Formula  Space group  Functional  Result
RbLi2AcF6  P4/mmm  r²SCAN  E<sub>f</sub> -3.7 eV/atom
orthorhombic Br<sub>4</sub>Li<sub>2</sub>Mn  Cmmm, No. 65  r2SCAN+U, averaged at 300 K  average hole effective mass 1.70 m0
orthorhombic AuK<sub>2</sub>LiS<sub>2</sub>  Cccm, No. 66  r2SCAN+rVV10  net magnetization 0.0 Bohr magnetons per atom
Tl2Zr(BO3)2  R-3m  r2SCAN, averaged at 300 K  average hole effective mass 2.35 m0